{"compound": "K2TlPuO6", "space_group": "Fm-3m", "method": "r2SCAN shifted to the HSE06 gap", "direct optical absorption coefficient α at λ = 589 nm [per μm]": 0.00, "ideal solar cell efficiency for a 0.5 μm thick absorber with direct absorption only [%]": 12.7}
{"compound": "CsMnPO3F3", "space_group": "P21", "method": "r2SCAN+U", "minimum P–O interatomic distance [angstrom]": 1.50, "minimum P–F interatomic distance [angstrom]": 1.56, "minimum Mn–F interatomic distance [angstrom]": 1.81, "minimum Cs–O interatomic distance [angstrom]": 3.00, "minimum Cs–F interatomic distance [angstrom]": 3.09}
{"compound": "TaNbNiP", "space_group": "P2_1/m", "method": "r2SCAN", "density of states at the Fermi level [per eV per atom]": 0.49}
{"compound": "CaPt3Al2", "space_group": "P6/mmm", "method": "r2SCAN", "minimum Pt–Al interatomic distance [angstrom]": 2.53, "minimum Ca–Al interatomic distance [angstrom]": 3.23}
{"compound": "LiCe2O2S2", "space_group": "C2/m", "method": "r2SCAN", "minimum Li–O interatomic distance [angstrom]": 1.93, "minimum Ce–O interatomic distance [angstrom]": 2.23, "minimum Li–S interatomic distance [angstrom]": 2.77}
{"compound": "Sr2ZnO2IBr", "space_group": "I4mm", "method": "r2SCAN+rVV10 shifted to the HSE06 gap", "ordinary refractive index at 589 nm": 2.02, "refractive index at 589 nm for light polarized along c": 2.05}
{"compound": "CsTl2F7", "space_group": "Cmmm", "method": "r2SCAN", "mean Bader charge on cesium atoms [e]": 0.95, "mean Bader charge on thallium atoms [e]": 1.99, "mean Bader charge on fluorine atoms [e]": -0.70}
{"compound": "CrSeS", "space_group": "P-3m1", "method": "r2SCAN+rVV10", "average atomic basin volume of chromium from Bader analysis [Å^3]": 9.5, "average atomic basin volume of selenium from Bader analysis [Å^3]": 24.6, "average atomic basin volume of sulfur from Bader analysis [Å^3]": 21.9}
{"compound": "BaMnO(BO3)", "space_group": "Pnma", "method": "r2SCAN+U", "hole effective mass along [010] [m0]": 1.3, "hole eff. mass (c direction) [m0]": 1.4, "m_h* along a [m0]": 4.0}
{"compound": "Li2SrSnSe4", "space_group": "I-42m", "method": "r2SCAN+rVV10", "formation energy from the elements [eV/atom]": -1.32}
{"compound": "ordered In0.25Al0.75N", "space_group": "Cm", "method": "r2SCAN", "B/G": 1.83, "longitudinal sound velocity [km/s]": 8.51, "shear wave velocity [km/s]": 4.78, "mean acoustic wave velocity [km/s]": 5.32, "Θ_D [K]": 699, "minimum phonon thermal conductivity [W/(m·K)]": 2.0}
{"compound": "Y6RhAl2", "space_group": "P-62m", "method": "r2SCAN", "elastic tensor component C11 [GPa]": 85.7, "elastic tensor component C12 [GPa]": 36.4, "elastic tensor component C13 [GPa]": 47.7, "elastic tensor component C33 [GPa]": 83.4, "elastic tensor component C44 [GPa]": 33.7}